Computed values

Within HISS, the (11-20) face of ZrTa3Al2C2 (space group P3m1) (6.2 Å film) is found to have a N(E) within ~0.2 eV of EF of 0.415 states/eV per atom.

Within DFT-LDA, the (100) face of TlSe-type InGaSe2 (4.1 Å film) is found to have a VBM depth below vacuum of 5.35 eV.

Within DFT (PBEsol), the Sb_Se defect (site 4 of 4) in LaSe2 (space group Pma2) (1 in 16) (remark: doubtful) is found to have a total spin magnetic moment of the cell of 0.246 Bohr magnetons and a maximum site-projected spin moment of 0.038 Bohr magnetons.

Within DFT (PBEsol), the (101) surface of Sr3Al2O6 (space group I4/mmm) (11.0 Å film) is found to have an EA of 2.18 eV.

Within HSE12s, CsCl-type YbZn is found to have a N(E) within ~0.4 eV of EF of 0.501 states/eV per atom.

Within HSE06 hybrid DFT, the As_Si defect in ringwoodite (Mg2SiO4) (1 in 8) is found to have a computed largest Eg near the Fermi energy of 3.205 eV, a computed highest occupied to lowest unoccupied eigenvalue gap of 1.613 eV, a total spin magnetic moment of the cell of 1 Bohr magnetons and a maximum site-projected spin moment of 0.193 Bohr magnetons. In experiments on undoped Mg2SiO4 (forsterite, Pnma), the band gap is 7.8 eV.

The (11-20) face of PtB (space group P-3m1) (7.7 Å film) was studied in r²SCAN+SOC, where its N(E) within ~0.2 eV of EF equals 0.262 states/eV per atom.

Within DFT (PBEsol), the W_V defect in Ta2VFe3 (space group R-3m) (1 in 4) is found to have a N(E) within ~0.4 eV of EF of 1.208 states/eV per atom, a spin polarisation near the Fermi level of -13.20 %, a total spin magnetic moment of the cell of 8.364 Bohr magnetons and a maximum site-projected spin moment of 0.812 Bohr magnetons.